Simulation summary

We ran r2SCAN on wurtzite-phase CdSe (P6_3mc) with an Al concentration of 4.9×10²⁰ cm⁻³ (2.78% of the Cd sites) (neutral dopant in a periodic supercell, lattice parameters fixed at undoped r2SCAN+rVV10 values, 3m site symmetry) (remark: not checked against measurements) and found that its average distance from Al to its nearest neighbors is 2.428 Å, its minimum nearest-neighbor bond length d_min of Al is 2.426 Å, its maximum Al–ligand bond length is 2.428 Å, its displacement Δr of Al relative to the host lattice site is 0.00 Å and its average first-shell distance around the replaced atom in the undoped lattice is 2.642 Å.